First-principles data

crystal  space group  theory  net magnetization [μB per atom]
monoclinic MgZn2Te3 (magnesium zinc telluride)  Cc  HSE06 hybrid DFT  0.00
hexagonal CsMgCl3 (cesium magnesium chloride)  P63/mmc  r2SCAN+rVV10  0.00
ZnMnTi2O6  R3  r2SCAN+U  0.00
trigonal PbMn2F6 (lead manganese fluoride)  P-31m  r2SCAN meta-GGA  0.00